With r²SCAN, we obtain for Hᵢ-Hᵢ in α-quartz germania (in the q = 0 charge state) a q_Bader(Ge) averaged over 2 atoms 3.1 Å from the defect center of 2.52 e, a Ge Bader charge (one atom, 3.6 Å from the defect center) of 2.52 e, a q_Bader(O) averaged over 2 atoms 4.6 Å from the defect center of -1.26 e and an O Bader charge (one atom, 5.0 Å from the defect center) of -1.26 e.

With HSE06 ΔSCF on r2SCAN+rVV10 geometries, we obtain for a Zr atom (in C9H17N2Zr; bonded to 2 N and 5 C, and to 2 N of the surface) of the adsorbed product of the step N-H* + ZrCp(NMe2)3 → N-Zr(C5H5)(NMe2)2* + HNMe2 on AlN(10-10), with one NH2 on each top Al and one H on each top N (coverage 1.08 per nm²) (remark: not checked against measurements; the product may have lower forms; less sure for a transition metal in a compound) a ΔEB Zr 3d5/2 relative to ZrCp(NMe2)3 in the gas phase, Zr with 3 N and 5 C neighbours of -1.07 eV.

With harmonic transition-state theory on optB88-vdW//rev-vdW-DF2, we obtain for the reaction Ti(N(CH3)2)3(Cp)* + H* → Ti(N(CH3)2)2(Cp)* + HN(CH3)2* on Si-terminated C54-TiSi2(111) precovered with 13.2 H per nm² (lateral cell area: 1.82 nm²) (remark: the same calculation in rev-vdW-DF2 missed its lab check on clean surfaces' barriers; the surface itself rearranges; the layer rearranges into a lower form than its reference; the layer has a lower arrangement that the search missed; the barrier may be too high, as the path starts above the reactants' lowest state; the layer rearranges into a higher form than its reference, and a lower one may exist; the search may have missed a lower arrangement of the layer; may include a further rebuilding of the surface; the barrier may be too low, as DFT didn't follow the whole path; a lower path may have been missed; DFT didn't follow the whole path; may be too fast, as any rise to the separated fragments isn't counted) a log₁₀(k1/s⁻¹), forward step, per site with θ = 1 for each adsorbed reactant, T = 200 °C of -22.8, a log₁₀(k1/s⁻¹), forward step, per site with θ = 1 for each adsorbed reactant, T = 300 °C of -17.0 and a log₁₀(k1/s⁻¹), forward step, per site with θ = 1 for each adsorbed reactant, T = 400 °C of -12.8.

With r2SCAN on r2SCAN+rVV10 geometries, we obtain for a surface Si atom (bonded to 2 Si, and to 2 Cl of the adsorbate; 1.2 Å above the adsorbate-free surface's top heavy atom) beside reacted Cl2 (split into 2 × Cl (on Si)) on Si(110) slab with every first-layer Si singly terminated by H (surface coverage 0.80 nm⁻²) (remark: other products may be lower) a ground-state partial charge on Si from Bader analysis of 1.28 e and a net Bader charge of the core-ionized silicon atom, core-hole charge included of 0.38 e.